[r²SCAN] YZr₃N₄ (space group Pm3̄m), Ga interstitial: change of the cell's net moment with one Ga atom added = 0.00 μB